First-principles data

DD-RSH-CAM gives interstitial O in wurtzite AlN (P63mc) a nearest-neighbor O-N distance (charge state +2) of 1.24 Å, a nearest-neighbor O-N distance (charge state +1) of 1.35 Å, a nearest-neighbor O-N distance (charge state 0) of 1.44 Å and a nearest-neighbor O-Al distance (charge state -2) of 1.76 Å.

DD-RSH-CAM gives O in an interstitial position in orthorhombic Si2CN4 (Aea2) (remark: this charge state isn't settled) a nearest-neighbor O-N distance (charge state +1) of 1.30 Å, a nearest-neighbor O-N distance (charge state 0) of 1.44 Å and a nearest-neighbor O-Si distance (charge state -2) of 1.66 Å.

DFT-HSE06 gives O in an interstitial position in monoclinic ordered Sc0.125Al0.875N (Cm) (atomically ordered alloy) a nearest-neighbor O-N distance (charge state +2) of 1.24 Å, a nearest-neighbor O-N distance (charge state +1) of 1.37 Å, a nearest-neighbor O-N distance (charge state 0) of 1.48 Å and a nearest-neighbor O-Al distance (charge state -2) of 1.84 Å.

DFT-HSE06 predicts that interstitial O in GaAl7N8 (Cm) (an ordered alloy) has a nearest-neighbor O-N distance (charge state +1) of 1.36 Å, a nearest-neighbor O-N distance (charge state 0) of 1.46 Å and a nearest-neighbor O-Al distance (charge state -2) of 1.78 Å.

DFT-HSE06 predicts that interstitial O in BN (F-43m) has a nearest-neighbor O-N distance (charge state +1) of 1.27 Å, a nearest-neighbor O-N distance (charge state 0) of 1.30 Å and a nearest-neighbor O-B distance (charge state -2) of 1.47 Å.

DD-RSH-CAM predicts that interstitial O in wurtzite InN (P63mc) has a nearest-neighbor O-N distance (charge state +2) of 1.23 Å and a nearest-neighbor O-N distance (charge state +1) of 1.34 Å.